DFT results

LaY2In3Te6 [C2/m]
functional: r2SCAN+rVV10
distance to the next valence band: 1.60 eV

NpPu2F11 [#72]
functional: r2SCAN+U
plasma frequency: 0.37 eV
rms Fermi velocity: 0.48 ×10⁵ m/s
resistivity times mean free path: 187 ×10⁻¹⁶ Ω m²
lowest plasma frequency: 0.03 eV
highest plasma frequency: 0.58 eV
resistivity times mean free path along best axis: 81.6 ×10⁻¹⁶ Ω m²

MnP2O7 [#2]
functional: r2SCAN+U
electron mass (at 10° from c): 3.0 m_e
electron mass (at 25° from a): 12 m_e
electron mass (at 24° from the normal to the ac plane): 14 m_e

alpha-Cu3V2O8 [P-1]
functional: r2SCAN
distance to the next valence band of its spin: 0.25 eV